We ran DFT (LDA) on SnSiPAs in R3m (remark: doubtful) and found that its electronic DOS in a window of about ±0.2 eV centered on the Fermi energy is 0.282 states/eV per atom. We ran DFT (LDA) on Cd3S2Te in P3m1 ((0001)-plane biaxial strain: -1%) and found that its strain perpendicular to the (0001) plane is 0.895 %.